DFT results

formula  space group  functional  density [g/cm³]  mean distance to the nearest neighbour [Å]  lattice constant a [Å]  mean distance from the Cl site to its first shell of neighbours [Å]
InBSCl₄  No. 216  PBEsol  3.017  2.340  8.704  1.832